Computed values

orthorhombic Ba3WN4 (No. 62); r2SCAN shifted to the HSE06 gap; index of refraction along a at a wavelength of 589 nm 2.51; RI at 589 nm (along b) 2.51; refractive index at 589 nm for light polarized along c 2.53
η-Mn3N2 (I4/mmm); r2SCAN; principal EFG component Vzz at the N site -0.82 ×10²¹ V/m²; (Vxx − Vyy)/Vzz at the N site 0.00; N quadrupolar coupling magnitude 0.407 MHz; frequency of the uppermost N NQR line 0.305 MHz
hexagonal Hf2MnNi3 (No. 194); r2SCAN; partial DOS of Hf 5d states at EF per eV and Hf atom 0.88; partial DOS of Mn 3d states at EF per eV and Mn atom 0.48; partial DOS of Ni 3d states at EF per eV and Ni atom 0.50
Sr2CaPd (Pnma); r2SCAN; Bader volume averaged over Sr sites 28.1 Å3; Bader volume averaged over Ca sites 32.7 Å3; Bader volume averaged over Pd sites 58.0 Å3